Computed values

Au2V (Cmcm), uniaxial strain ε = -4.5% along [100]
functional: BEEF-vdW
density of states within about 0.4 eV of the Fermi energy: 0.856 states/eV per atom
largest local spin magnetic moment μ_spin: 1.896 μB

ordered InAs0.375Sb0.625 (C222), uniaxial strain ε = -2.4% along [100]
functional: DFT (PBEsol)
density of states within about 0.4 eV of the Fermi energy: 0.431 states/eV per atom
applied uniaxial stress (σ > 0 for tension): -1.357 GPa